Q: What does HSE give for a (110) slab of cubic AlP (terminated by AlP over AlP, from the bulk band edges)?
A: The electron affinity is 3.9 eV.

Q: What does r²SCAN give for a (100) slab of CoPt8 (space group I4/mmm, no. 139) (terminated by 3 Pt over CoPt2)?
A: The tensile surface stress averaged over directions is 3.0 N/m.

Q: What does r²SCAN give for alpha-LaS2 (space group P21/c, no. 14)?
A: The calculated least direct gap is 1.42 eV.

Q: What does HSE give for a (110) slab of Ba2MgUO6 (space group Fm-3m, no. 225) (terminated by half a layer of O over Ba2MgUO2, from the bulk band edges)?
A: The ionization energy is 7.0 eV.

Task: estimate the r²SCAN result for the complex formed by a carbon substitutional on oxygen and an yttrium substitutional on zirconium in baddeleyite (ZrO2).
Answer: metastable transition level above valence band (+4/+3) 1.12 eV, metastable transition level above valence band (+2/+1) 2.55 eV, metastable transition level above valence band (+1/0) 2.30 eV, metastable transition level above valence band (-1/-2) 2.53 eV and metastable transition level above valence band (-2/-3) 2.63 eV

Task: estimate the r²SCAN result for a (31-1) slab of HgCdO2 (space group C2/m, no. 12) (terminated by O over HgCd).
Answer: tensile surface stress averaged over directions 0.2 N/m

Q: What does r²SCAN give for a (10-10) slab of stillwellite-type PbBPO5 (terminated by O over O and PbP, from the bulk band edges)?
A: The ionization energy is 8.3 eV.

Task: estimate the r²SCAN result for a (100) slab of BaCuScS3 (space group Cmcm, no. 63) (terminated by BaCuScS3 over BaCuScS3).
Answer: surface energy 0.8 J/m²

Q: What does r²SCAN+rVV10 with HSE06 band edges give for Cl on S's site in P2S7 (space group P21/c) (site 4e at 0.45 0.1 0.62)?
A: The transition level above valence band (+1/0) is 1.64 eV, the transition level below conduction band (+1/0) is 1.32 eV, the transition level above valence band (0/-1) is 1.74 eV and the transition level below conduction band (0/-1) is 1.23 eV.

Task: estimate the PBE0 result for the complex formed by a calcium substitutional on yttrium and the hydrogen interstitial in bixbyite Y2O3.
Answer: binding energy (positive if they attract) (Ca_Y(0) + H_i(+1) → Ca_Y–H_i(+1)) 0.26 eV, binding energy (positive if they attract) (Ca_Y(-1) + H_i(+1) → Ca_Y–H_i(0)) 0.47 eV and binding energy (positive if they attract) (Ca_Y(-1) + H_i(-1) → Ca_Y–H_i(-2)) -0.29 eV

Task: estimate the r²SCAN result for B on N's site next to a vacancy of N in h-BN (space group P63/mmc) (remark: B_N–v_N(-2) has rearranged away from the named sites; B_N–v_N(-3) has rearranged away from the named sites; B_N–v_N(-3) may not be converged; at or just beyond a band edge in HSE06).
Answer: transition level above valence band (-2/-3) 5.12 eV

Q: What does r²SCAN with HSE06 band edges give for paracelsian-type SrGa2Si2O8 (remark: only lower bounds)?
A: The p type limit above valence band is 2.27 eV.